AlCu₂InS₂Se₂ in C2 | HSE06 hybrid DFT | calculated band gap: 1.7 eV
CaCoO₅Po in C2/c | HSE06 hybrid DFT | calculated band gap: 0.9 eV
CaCl2F2 in C2/m | r2SCAN+rVV10 | calculated band gap: 3.0 eV
LiGaHfBr6 in P-31c | r2SCAN+rVV10 | calculated band gap: 2.2 eV
Au₈Mg₂Sn in Immm | r2SCAN meta-GGA | calculated band gap: 0.0 eV
BrCu₃S₃Te in R3m | HSE06 hybrid DFT | calculated band gap: 1.9 eV
BiSrZr in P4/nmm | r2SCAN+rVV10 | calculated band gap: 0.0 eV
AgBe₂F₆K in C2/c | HSE06 hybrid DFT | calculated band gap: 5.1 eV
Li2MnAsO6 in C2 | HSE06 hybrid DFT | calculated band gap: 0.3 eV
Rb2KPbCl6 in P21/c | r2SCAN+rVV10 | calculated band gap: 0.4 eV
SrCaYRuO6 in Pc | HSE06 hybrid DFT | calculated band gap: 2.8 eV
Bi₅LaY₄ in Immm | HSE06 hybrid DFT | calculated band gap: 0.0 eV